Calculated properties

- ZrCoSi [Pnma], (010) surface, 5.7 Å film: r2SCAN+rVV10 surface energy σ 2.73 J m⁻²
- SrHOBr [P6$_3$mc], (11$\bar{2}$0) facet, thickness t = 6.2 Å: HSE06 surface energy σ 0.38 J m⁻²
- CrCoP [Pnma], (001) facet, thickness t = 6.6 Å: PBEsol surface energy σ 2.56 J m⁻²
- HfTa2N [P4/nmm], (100) surface, 6.5 Å film: HSE06 (remark: doubtful: it includes the strain energy of another functional's geometry) surface energy σ 2.73 J m⁻²
- CuAl$_5$ [Pmmm], (110) facet, thickness t = 11.2 Å: HSE06 (remark: doubtful: it includes the strain energy of another functional's geometry) surface energy σ 0.81 J m⁻²
- RbSnInCl$_6$ [P312], (11$\bar{2}$0) facet, thickness t = 10.6 Å: r2SCAN+D3(BJ)+SOC (remark: doubtful: it includes the strain energy of another functional's geometry) surface energy σ 0.14 J m⁻²
- ordered GaP$_{0.5}$Sb$_{0.5}$ [P3m1], (11$\bar{2}$0) facet, thickness t = 6.1 Å: LDA (remark: doubtful: it includes the strain energy of another functional's geometry) surface energy σ 0.62 J m⁻²
- Pt4Ag [R-3m], (10-11) surface, 9.5 Å film: vdW-DF-C09 (remark: doubtful: it includes the strain energy of another functional's geometry) surface energy σ 2.34 J m⁻²